Calculations on Pd replacing Al (PdAl) in sapphire (Al₂O₃) (net spin 0 μB at charge +1 and 1 μB at charge 0) with r2SCAN yield a ΔQ in the one-dimensional configuration coordinate diagram (+1/0) of 1.33 amu^½ Å and a peak atomic displacement for the +1/0 charge-state pair of 0.14 Å.
With r2SCAN+rVV10, we obtain for a surface Pt atom (bonded to 9 Pt, and to Si of the adsorbate; 0.2 Å above the adsorbate-free surface's top heavy atom) beside reacted SiMe3Cl (split into C3H9Si (on Pt) and Cl (on Pt)) on bare Pt(111) slab (coverage 0.94 per nm²) (remark: other products may be lower) a smallest bond length d(Pt–Pt) of 2.70 Å, a maximum Pt–Pt bond length of 2.94 Å and a length of the Pt-Si bond to the adsorbed species of 2.35 Å.
Calculations on interstitial Mo in monoclinic HfO2 [P21/c] (charge -1, spin 1/2, about C1 symmetry, nucleus: Hf with 7 O at 2.03 to 2.26 Å, 3.59 Å from the atom with the most spin) with PBEsol on HSE06 geometries (remark: hardly checked against measurements for such a metal; the isotropic part lacks core polarization) yield an isotropic component of the ¹⁷⁷Hf hyperfine tensor of 10.6 MHz and a ¹⁷⁷Hf dipolar HFC A_dip (A∥ = A_iso + 2A_dip) of 0.72 MHz.
Calculations on a-In-Sn-O with an In:Sn atomic ratio of 5:1 with HSE06 (remark: a learned potential made the glass; not checked against measurements) yield a mean effective mass of electrons of 0.208 m₀.
Calculations on the surface reaction MoF₅(ads) + BH₂(ads) → MoF₄(ads) + BH₂F(ads) on Mo(110) with harmonic transition-state theory on RPBE//rev-vdW-DF2 (remark: the saddle is only one stage's, and another may be higher; DFT didn't follow the whole path) yield a log10 of the forward rate constant in site⁻¹ s⁻¹ at 200 °C and unit coverages of 3.6, a log10 of the forward rate constant in site⁻¹ s⁻¹ at 300 °C and unit coverages of 5.2, a log10 of the forward rate constant in site⁻¹ s⁻¹ at 400 °C and unit coverages of 6.3 and a log10(k_rev/s⁻¹) at 300 °C, per site at unit coverages of 3.6.
Calculations on Mg on Zn's site in InGaZnO4 [P2/m] (Ga and Zn ordered in rows, charge 0, Cs symmetry) with PBEsol at r2SCAN's lattice yield a ⟨d(Mg–O)⟩ over 4 O neighbors of the defect Mg of 1.984 Å.
Calculations on the reaction Pt(MeCp)Me3 → Pt(MeCp)Me2* + Me* (dissociative adsorption) on clean ruthenium (0001) surface (1.01 nm² cell) with rev-vdW-DF2//r2SCAN+rVV10 (remark: not checked against measurements) yield an adsorption energy before reaction, E(adsorbed) − E(separated) of -0.90 eV and an energy of the product at the best site found, relative to the separated reactants of -3.08 eV.
With HSE06 ΔSCF on r2SCAN geometries, we obtain for an In atom (neighbours O at 2.09, 2.10, 2.15, 2.17 and 2.27 Å; H at 2.13 Å; nearest metal Ga at 3.02 Å; 2.13 Å from the defect) at interstitial H (charge -1; as H on metal; nearest metals In at 2.1 Å, In at 2.2 Å, In at 2.2 Å, In at 2.9 Å and Zn at 2.9 Å) in amorphous In-Ga-Zn oxide (In:Ga:Zn = 5:1:6) (remark: not checked against measurements; a learned potential made the glass; usually not the lowest form at this charge; without the cell's charged background, about 0.2 eV higher per unit of positive charge) an In 3d core-level shift (CLS) from the mean In binding energy in the pristine film of -0.11 eV.
Calculations on the gas-phase dissociative electron attachment e⁻ + GaCl2(OPh) → GaCl(OPh)⁻ + Cl with ωB97M-V//ωB97X-D3(BJ) (remark: not checked against measurements) yield a 0 K thermochemical limit for the reaction of 1.04 eV.
With r2SCAN, we obtain for S at the coincidence interface of Rh(111) with Ta-terminated WC-type TaN(0001) (substituting on the most open Rh site, one solute atom per 1.00 nm², matched at 16:13 surface cells, rotated by 13.9°, TaN strained by 1.5% and 1.5%) (remark: not checked against measurements; an idealized interface, with no sites tried inside the TaN) an energy change on moving the solute from a substitutional site in bulk Rh to the segregation site of -0.43 eV.
Calculations on the loss of Br⁻ from SiCl₂Br₂ on gas-phase electron attachment to leave neutral SiCl₂Br with r2SCAN-D4//ωB97X-D3(BJ) (remark: not checked against measurements) yield a 0 K thermochemical limit for the reaction of 0.43 eV.
With PBE0-D3(BJ)//ωB97X-D3(BJ), we obtain for the gas-phase bond fission of HfH₂F yielding HfHF + H (remark: not checked against measurements; a structure keeps a stray imaginary mode) a dissociation energy at 0 K of 3.16 eV.